Computed values

Si in Fd-3m, vacancy-type Frank partial with interstitial Fe at its core,, Burgers vector 1/3⟨111⟩, line along ⟨110⟩, fault plane (111), core structure: 5/7 ring, with every atom fourfold, one defect per 15.4 Å of line; HSE06 on r2SCAN geometries (remark: not checked against measurements); most stable charge state at the dislocation core with the Fermi level at mid-gap 1 e; thermodynamically stable defect charge state in bulk, midgap Fermi level 1 e; ε(+1/0) − E_VBM,bulk at the core 0.59 eV; charge transition level ε(+1/0) in the bulk, relative to the VBM 0.75 eV
BAs in F-43m, interstitial O at the core of the 30° Shockley partial dislocation with B core atoms, Burgers vector 1/6⟨112⟩, line along ⟨110⟩, glide plane (111), core structure: glide set, with its core atoms paired along the line, one defect per 13.5 Å of line; HSE06 on r2SCAN geometries (remark: not checked against measurements); most stable charge state at the dislocation core with the Fermi level at mid-gap 0.00 e; thermodynamically stable defect charge state in bulk, midgap Fermi level 0.00 e
SiC in P6_3mc, substitutional Be on the Si site at the C core of the basal 30° Shockley partial dislocation, 4H polytype, Burgers vector 1/3⟨1-100⟩, line along ⟨11-20⟩, glide plane (0001), core structure: glide set, with its core atoms paired along the line, one defect per 12.3 Å of line; HSE06 on r2SCAN geometries (remark: not checked against measurements); most stable charge state at the dislocation core with the Fermi level at mid-gap -1 e; thermodynamically stable defect charge state in bulk, midgap Fermi level -2 e; ε(0/-1) − E_VBM,bulk at the core 1.03 eV; ε(-1/-2) − E_VBM,bulk at the core 1.99 eV; charge transition level ε(0/-1) in the bulk, relative to the VBM 0.26 eV; charge transition level ε(-1/-2) in the bulk, relative to the VBM 1.12 eV
interstitial Mo impurity in hydrogenated silicon nitride dielectric (amorphous SiN:H, [H] = 20 at.%), Fermi energy at midgap; r2SCAN+rVV10 on r2SCAN geometries (remark: not checked against measurements; the glass is a bond-switching model; no lower charge was tried); most stable charge state 1 e